We ran r2SCAN+rVV10 on triclinic ScBiO4 (P-1) and found that its mass density is 6.95 g/cm³, its E_hull (compound itself excluded from the hull) is 24 meV per atom and its cohesive energy of the solid is 5.23 eV atom⁻¹.
We ran r2SCAN on Mg2Ta3Mo2Si2N10 (R3m) and found that its heat of formation is -1.14 eV atom⁻¹.
We ran r2SCAN on tetragonal Os2Sc3BaGe (P4/nmm) and found that its elastic shear modulus is 34 GPa and its E-modulus is 88 GPa.
When cubic IrPrTe (F-43m) is calculated with HSE06 (remark: 4f levels left out), the calculated Eg (direct) is 0.32 eV.
We ran r2SCAN on TaNb2N3 (P63/mmc) and found that its bulk elastic modulus is 342 GPa.
When tetragonal Sr8K2Te9 (P4/nmm) is calculated with vdW-DF-cx, the calculated E_gap is 1.57 eV.
When monoclinic AuAgRaGeS4 (P21) is calculated with HSE06, the calculated Eg (direct) is 2.31 eV.
When monoclinic Sr6Pb12O4H4S15Br2 (C2/m) is calculated with vdW-DF3-opt2, the cell volume per atom is 24.2 Å³ per atom.